DFT results

Compound  Space group  Case  Theory  Remark  Formation energy [eV/atom]  experiment
Cu₂SrGeS₄  No. 121  -  optB86b-vdW  doubtful: it includes the strain energy of another functional's geometry  -0.88  -
AgC6F5  Cmcm  -  DFT (r2SCAN)  doubtful: it includes the strain energy of another functional's geometry  -0.72  -
CaLiGa₃  No. 119  -  DFT (LDA)  -  -0.46  -
WRh3  P63/mmc  -  r2SCAN+rVV10  doubtful: it includes the strain energy of another functional's geometry  -0.27  -
RbKCdO2  I4mm  -  DFT (r2SCAN)  -  -1.22  -
Au₂ZnGa₃  No. 132  -  hybrid DFT (HSE06)  doubtful: it includes the strain energy of another functional's geometry  -0.21  -
WSnS₂Se₂  No. 164  -  r2SCAN-L  doubtful: it includes the strain energy of another functional's geometry  -0.36  -
Sc3S4  C2/m  -  AM05  doubtful: it includes the strain energy of another functional's geometry  -2.04  -
ZrCrGaC  P3m1  -  r2SCAN+rVV10  -  -0.43  -
Sn₂HfSSe₅  No. 156  -  r2SCAN+rVV10  -  -0.86  -
Sn₃C₄  No. 12  -  AM05  doubtful: it includes the strain energy of another functional's geometry  0.98  -
SrAg₂GeS₃Se  No. 4  -  TPSS  doubtful: it includes the strain energy of another functional's geometry  -0.72  -
Ba₄SiCl₄  No. 12  -  DFT-PBEsol  -  -1.84  -
Rh2CoAl2  I4/mmm  -  DFT (r2SCAN)  -  -0.52  -
Cu2AuIn  P4/mmm  -  RPA@r2SCAN  -  -0.10  -
Mn₃In₂Si  No. 65  -  DFT (LDA)  doubtful: it includes the strain energy of another functional's geometry  0.24  -
WNiAl  No. 65  -  RPA@r2SCAN  -  -0.11  -
La₂ScTe  No. 166  -  SevenNet-l3i5 (machine-learned potential)  -  -0.57  -
NbV₅C₄  No. 83  -  DFT-PBEsol  -  -0.34  -
Ti3Pd13  P-6m2  -  SOGGA  doubtful: it includes the strain energy of another functional's geometry  -0.51  -
In₇P₅Sb₂  No. 160  -  DFT-PBEsol  -  -0.12  -
Zr₄S₄Se₃Te  No. 156  -  rev-vdW-DF2  -  -1.48  -
BaRuN₃  No. 63  -  hybrid DFT (HSE06)  doubtful: it includes the strain energy of another functional's geometry  -0.19  -
La4MoSbSe2  P2/m  -  DFT-PBEsol  -  -0.93  -
CrRu₈  No. 139  -  DFT-PBEsol  -  0.12  -
orthorhombic AgCNS  Pnnm  -  hybrid DFT (HSE06)  -  0.18  AgCNS (thiocyanate, C2/c): formation enthalpy 21 kcal/mol (298 K)
La3Cr2N6  I4/mmm  spins ferromagnetic  MS-PBEl  doubtful: it includes the strain energy of another functional's geometry  -0.93  -
Cu5Sn  C2/m  -  OFR2  doubtful: it includes the strain energy of another functional's geometry  0.05  -
Zn2SiS4  I-42d  -  DFT (LDA)  doubtful: it includes the strain energy of another functional's geometry  -0.72  -
Ti₂Co₃Al  No. 123  -  vdW-DF-C09  doubtful: it includes the strain energy of another functional's geometry  -0.52  -
HfPt₆Ag  No. 38  -  MACE-MPA-0 (machine-learned potential)  -  -0.56  -
Ta₄MnRu  No. 59  -  OFR2  doubtful: it includes the strain energy of another functional's geometry  -0.21  -